According to DFT-r2SCAN, trigonal TiCo₂As₂ (P3̄m1, #164) (+1.5% axial strain in the [11̄00] direction) has a volume of 15 Å³/atom.

At the DFT-PBEsol level, monoclinic LaV₂O₆ (C2/m, #12) (ε_biax = +1.5% in the (010) plane) shows a lattice constant a of 10.90 Å, a lattice constant b of 3.791 Å, a lattice constant c of 6.990 Å, a density of 4.010 g/cm³, a mean distance to the nearest neighbour of 1.814 Å and a shortest distance from V to its first shell of neighbours of 1.645 Å.

According to DFT-PBEsol, orthorhombic Bi₃NbO₇ (C222₁, #20) ((010) biaxial strain, ε∥ = +2.4%, ε⊥ = 0) has a hole mass (harmonic mean over directions) of 1.299 m_e, an energy relative to the unstrained cell of 13.36 meV/atom and a mean in-plane stress, positive in tension of 6.170 GPa.

At the DFT-r2SCAN level, Sc2C (P-3m1) (at 16 GPa) shows a lattice constant a of 3.183 Å, a lattice constant c of 5.329 Å, a density of 3.620 g/cm³, a mean distance to the nearest neighbour of 2.212 Å, a shortest distance from C to its first shell of neighbours of 2.212 Å and a longest distance from C to its first shell of neighbours of 2.212 Å.

At the DFT-PBEsol level, tetragonal Na₂Mg₂AsP (P4̄m2, #115) shows a mean electron effective mass of 0.11 m_e.

According to CHGNet 0.3.0 (machine-learned potential), trigonal Al₆NP₄As (P3m1, #156) (pressure: 8 GPa) (remark: doubtful: it relaxed to a cell whose proportions differ from the given one's by over 8%) has a volume of 18 Å³/atom.

At the DFT-PBEsol level, orthorhombic Mg₂ZnAs₂ (Ibam, #72) (+3% axial strain in the [001] direction) shows a volume of 20 Å³/atom.

According to rev-vdW-DF2, orthorhombic AgNCO (Cmcm, #63) (pressure: 6 GPa) has a volume of 13 Å³/atom.

At the r²SCAN+rVV10 level, tetragonal Be₂STe (I4̄2d, #122) shows a volume of 18 Å³/atom.

According to DFT-r2SCAN, rhombohedral YCo₂NiGa₄ (R3̄m, #166) (-1.5% [0001] uniaxial strain, lateral dimensions fixed) has a density of states within about 0.2 eV of the Fermi level of 0.522 states/eV per atom, an energy relative to the unstrained cell of 1.872 meV/atom and a uniaxial stress, positive in tension of -2.732 GPa.

According to PET-OMat-S (machine-learned potential), orthorhombic Sc₂Mn₄SiGeC₂ (Amm2, #38) (remark: without LO-TO splitting) has a highest zone-center phonon frequency of 804 cm-1.

At the HISS level, tetragonal Au₂CuIn (I4/mmm, #139) shows a calculated band gap of 0.0 eV.

According to MACE-MPA-0 (machine-learned potential), BaCaMnO4 (I4mm) (+1.5% uniaxial strain along [001], other dimensions held) has an energy relative to the unstrained cell of 0.884 meV/atom and a uniaxial stress, positive in tension of 1.257 GPa.

At the B1WC level, orthorhombic C₃Se₂ (Cmce, #64) shows a calculated band gap of 2.1 eV.

According to DFT-r2SCAN, tetragonal Hg₄MnSe₄Te (I4̄, #82) has a net magnetic moment of 0.5 μB/atom.

At the optPBE-vdW level, CdHgSe2 (R3m) shows a volume of 31 Å³/atom.

At the AM05 level, Ac2CrAlO6 (P4/mmm) (remark: not the ground state) shows a net magnetic moment of 0.3 μB/atom.

At the PET-OMat-S (machine-learned potential) level, trigonal Mg₃Cd₂HgSe₆ (P3m1, #156) shows a formation energy of -0.9 eV/atom.

According to RPA@r²SCAN, hexagonal NbNi₃ (P6₃/mmc, #194) has a formation energy of -0.3 eV/atom. When NbNi3 (δ) is measured, the formation enthalpy is -130 kJ/mol.

At the DFT-HSE06 level, orthorhombic Zn₄S₂SeTe (Ama2, #40) shows an energy relative to the I-42m order of 9.812 meV/atom.

At the rev-vdW-DF2 level, monoclinic NbSn₂Se₆ (C2/m, #12) (fixed NbSn₂S₆ cell) shows a density of states within about 0.2 eV of the Fermi level of 0.301 states/eV per atom.

At the DFT-r2SCAN level, cubic Cu₉In₄ (P4̄3m, #215) (pressure: 2.5 GPa) shows a calculated band gap of 0.0 eV.

At the DFT-PBEsol level, tetragonal Ti₂ReIr₂CoAl₂ (P4̄m2, #115) shows a formation energy of -0.7 eV/atom.

According to rev-vdW-DF2, La2GeI2 (R-3m) (at 8 GPa) has a calculated band gap of 0.0 eV.

At the r²SCAN+D3(BJ) level, monoclinic C₁₀H₂I₂O₂S₂ (P2₁/c, #14) (pressure: 4.5 GPa) shows a longest distance from O to its first shell of neighbours of 1.228 Å and a change in volume of -18.11 %.

At the DFT-r2SCAN level, 15R-zinc monosulfide shows a calculated band gap of 2.8 eV. In experiments on ZnS (phase not stated), the band gap is 3.6 eV (bulk).

At the r²SCAN+SOC level, monoclinic ZrNb₂Si₃Ge₃ (C2, #5) shows a calculated band gap of 0.0 eV.

According to DFT-r2SCAN, trigonal Na₃CrBr₆ (P3̄1c, #163) has a formation energy of -1.6 eV/atom.

At the DFT-r2SCAN level, cubic Zn₃CuO (Pm3̄m, #221) (fixed Ni₃CuO cell) shows a calculated band gap of 0.0 eV.

At the SevenNet-0 (machine-learned potential) level, Co4PtNi5 (C2/m) shows a shear modulus (Hill average) of 69.87 GPa, a Young's modulus (Hill average) of 189.8 GPa, a Poisson's ratio (Hill average) of 0.358, a longitudinal speed of sound in a polycrystal of 5.473 km/s, a transverse speed of sound in a polycrystal of 2.571 km/s and an elastic Debye temperature of 383.1 K.

At the PET-MAD-S 1.6 (machine-learned potential) level, trigonal HfTaGaC (P3̄m1, #164) shows a lowest optical phonon at the zone centre (negative if imaginary) of 59.40 cm⁻¹.

According to DFT-r2SCAN, GeO2 (Pbca) has a density of 5.967 g/cm³, a mean distance to the nearest neighbour of 1.874 Å, a lattice constant a of 4.993 Å, a lattice constant b of 8.802 Å, a lattice constant c of 5.300 Å and a mean distance from the Ge site to its 6 nearest neighbours of 1.891 Å. Measurements on GeO2 (tetragonal, P42/mnm) find a density of 6.239 g/cm³ (298 K).